DFT results

Formula	Theory	Remark	Result
Co/InAlP₂(001) Schottky junction	r²SCAN with HSE06 band edges	this method failed a lab check: a barrier's change between two contacts on one III–V crystal; this method failed a lab check: a barrier's change between two nitrides or other such compounds on Si or Ge	n-type barrier height 1.11 eV; p-type barrier height 1.12 eV
Nb(110) on top of In₂O₃(110) (bixbyite structure)	r²SCAN+rVV10 with HSE06 band edges	-	n-type barrier height -0.56 eV